Simulation summary

[LDA] WO2Br2 (Pmma) (remark: doubtful: it includes the strain energy of another functional's geometry): energy of formation = -1.76 eV/atom; vs lab value: WO2Br2 (phase not stated): formation enthalpy -170.3 kcal/mol, or -1.477 eV/atom (298 K)
[SCAN] rhombohedral Li4AgCuBi2 intermetallic (R3m, no. 160) (remark: doubtful: it includes the strain energy of another functional's geometry): energy of formation = -0.39 eV/atom
[GGA-PBEsol] TiSiGe (P2/c): energy of formation = -0.58 eV/atom
[MACE-MPA-0 (machine-learned potential)] trigonal SrMn2P2 (strontium manganese phosphide) (P-3m1, no. 164): energy of formation = -0.67 eV/atom
[PBE+D3(BJ)] WMoTe4 (P21/m): energy of formation = -0.18 eV/atom
[PET-MAD-S 1.6 (machine-learned potential)] orthorhombic TiTaSi2 (titanium tantalum silicide) (Immm, no. 71): energy of formation = -0.38 eV/atom
[GGA-PBEsol] TaNi3 (Pmmn): energy of formation = -0.38 eV/atom
[SevenNet-0 (machine-learned potential)] orthorhombic PbFe2S3 (lead iron sulfide) (Cmcm, no. 63) (remark: doubtful: it relaxed to a cell whose proportions differ from the given one's by over 8%): energy of formation = -0.41 eV/atom
[GGA-PBE] monoclinic Ti3Mo4 intermetallic (C2/m, no. 12): energy of formation = -0.10 eV/atom
[PET-OMat-S+D3(BJ) (machine-learned potential)] trigonal Al2AsGaP2 (P3m1, no. 156): energy of formation = -0.47 eV/atom
[revPBE] tetragonal RhCuAl4 intermetallic (I422, no. 97) (remark: doubtful: it includes the strain energy of another functional's geometry): energy of formation = -0.41 eV/atom
[PBE+D3(BJ)] orthorhombic ordered Zr0.75Ti0.25Se2 (Pmm2, no. 25): energy of formation = -1.14 eV/atom